{"compound": "AlGa3Se4", "space_group": "P3m1, trigonal", "system": "start: r²SCAN", "method": "derived from G0W0 from r2SCAN", "computed abs(Eg(G0W0) − 2.3 eV) [eV]": 0.06}